DFT results

Zr2Ta2WC5 (space group C2/m) by PBEsol => bulk modulus 306 GPa
Sr2CN2F2 (space group P-3m1), (11-20) surface, film thickness 6.0 Å by HSE06 => mean distance to the nearest neighbour 1.905 Å, distance between the film's outermost nuclei 4.012 Å, shortest distance between two atoms 1.225 Å
GaAl2N2As (space group P3m1), Zn substituting for Al (site 3 of 4), 1 in 16 by MACE-MPA-0 (machine-learned potential) => substitution energy 2.1 eV
2H delafossite silver aluminum oxide, substitutional thallium on the aluminum site (Tl_Al), sublattice concentration 1/8 by DD-RSH-CAM+SOC => theoretical widest gap near the Fermi level 3.216 eV, theoretical gap between filled and empty levels 3.216 eV; vs observed: undoped AgAlO2 (β, cristobalite type): band gap = 2.83 eV
Pb6STeSe4 (space group Cm) by LDA (remark: doubtful: it includes the strain energy of another functional's geometry) => formation energy -0.6 eV/atom
CsIBr (space group Cm) by PET-OMAD-S (machine-learned potential) => shear modulus (Hill average) 3.07 GPa, Young's modulus (Hill average) 8.22 GPa, highest zone-centre vibration of the computed cell 187.0 cm⁻¹, energy of mixing from CsBr2 and CsI2 in the C2/m structure -4.909 meV/atom, Poisson's ratio (Hill average) 0.340, longitudinal speed of sound in a polycrystal 1.821 km/s
GaInO3 II by HSE06 => theoretical widest gap near the Fermi level 3.246 eV, theoretical gap between filled and empty levels 3.246 eV; vs observed: GaInO3 (β-Ga2O3 type, C2/m): band gap = 3.3 eV (approximate)
Sr3BaSb4O14 (space group Amm2) by PBEsol (remark: doubtful: the cell and its end members may not have kept one structure) => energy of mixing from Sr2Sb2O7 and Ba2Sb2O7 in the Cmcm structure 4.923 meV/atom
NiFeTi4, (110) film, ca. 8 Å thick, outermost iron exchanged for copper by PBEsol => density of states within about 0.2 eV of the Fermi level 1.062 states/eV per atom
Ta3Ti5C4 (space group Cm), neutral carbon monovacancy (V_C) (next to 1 Ta and 5 Ti), 24 atoms per supercell, pure elements as reference by r2SCAN+SOC => formation energy 3.0 eV
Zn4CdSSe4 (space group I-4m2), (100) surface, film thickness 4.0 Å by r2SCAN => ionization energy 5.8 eV
RhInBr6 (space group C2), sheet, 2-layer by sX-LDA => electron affinity 4.7 eV
Li3NbO4 (lithium orthoniobate) (space group I-43m), substitutional strontium on the niobium site (Sr_Nb), sublattice concentration 1/4 by RS-DDH => theoretical gap between filled and empty levels 3.763 eV, net spin moment of the cell 3 μB, largest spin moment on one atom 0.789 μB
Pb4SeTe3 (space group Pm), Sb substituting for Pb (site 3 of 4), 1 in 16 by PBEsol => theoretical gap between filled and empty levels 0.000 eV
CaNiSi3 (space group I4mm), (100) surface, 6.1 Å film by PBEsol => work function 4.1 eV
LaAuSn (space group P63mc) by r2SCAN => density of states within about 0.2 eV of the Fermi level 0.197 states/eV per atom
AlCaSi (space group I4_1md) by r2SCAN => lattice constant a 4.246 Å, lattice constant c 14.64 Å, density 2.394 g/cm³, mean distance to the nearest neighbour 2.695 Å, shortest distance between two atoms 2.424 Å
Mg2NbRh4In (space group P4/mmm) by HSE06 => density of states within about 0.4 eV of the Fermi level 0.222 states/eV per atom
Ba5ZnIn2 (space group Pbam) by r2SCAN => volume 42 Å³/atom
AlFe2Si (space group Pm-3m), neutral aluminum monovacancy (V_Al) (8-fold site), 32 atoms/cell by r2SCAN => density of states within about 0.4 eV of the Fermi level 0.416 states/eV per atom, spin polarisation near the Fermi level -44.21 %, net spin moment of the cell 7.841 μB, largest spin moment on one atom 1.351 μB
In4AuRh5 (space group P4/mmm), substitutional silver on the rhodium site (Ag_Rh) (next to 8 In and 6 Rh), sublattice concentration 1/20 by N12 => density of states within about 0.4 eV of the Fermi level 0.561 states/eV per atom
LaRhGe (space group C2/m) by r2SCAN+SOC => density of states within about 0.2 eV of the Fermi level 0.448 states/eV per atom
TiPtPdAu (space group I-4m2), (100) surface, 5.9 Å film by PBEsol => work function 4.8 eV
SnPb3Se4 (space group C2/m), (010) surface, film thickness 8.6 Å by PBEsol => ionization energy 4.5 eV
Al3Rh2 (space group P-3m1), neutral aluminum monovacancy (V_Al) (6-fold site), supercell of 30 atoms, under aluminum-rich conditions by PBEsol => formation energy 3.1 eV
delafossite CuGaO2 (space group R-3m), (10-10) surface, 5.1 Å film by HISS+SOC (remark: doubtful: it includes the strain energy of another functional's geometry) => surface energy 1.4 J/m2
Ir2Nb5Ta (space group P-4m2), neutral niobium monovacancy (V_Nb) (site 1 of 2), 32 atoms per supercell, pure elements as reference by HSE06 (remark: doubtful: it includes the strain energy of another functional's geometry) => formation energy 3.8 eV
CuAgTeO (space group P4/nmm) by SG4 (remark: doubtful) => density of states within about 0.2 eV of the Fermi level 0.587 states/eV per atom
Zn5CdMg2O8 (space group Pm) by AM05 => mean electron effective mass 0.18 m_e
half-Heusler RuZrSb, substitutional lead on the antimony site (Pb_Sb), 25% Pb substitution by PBEsol => density of states within about 0.4 eV of the Fermi level 1.137 states/eV per atom
Heusler SnCuRh2 (space group Fm-3m), substitutional platinum on the rhodium site (Pt_Rh), sublattice concentration 1/16 by r2SCAN => lattice constant a 6.162 Å, mean distance from the doped site to its 8 nearest neighbours 2.691 Å, change in volume per atom 0.393 %
Sn2GeSi (space group P21/m), (001) surface, 7.0 Å film, hydrogen-capped by HSE12s => theoretical band gap 1.3 eV